Computed values

wurtzite gallium nitride [P6_3mc, No. 186], As substitutional on N adjacent to a B substitutional on Ga, charge +1, spin 1/2, about Cs symmetry, nucleus: Ga with 4 N at 1.95 to 2.10 Å, 3.12 Å from the atom with the most spin by PBEsol on HSE06 geometries → ⁶⁹Ga quadrupole coupling constant 20.3 MHz, Voronoi atomic spin population ρ 0.001 electrons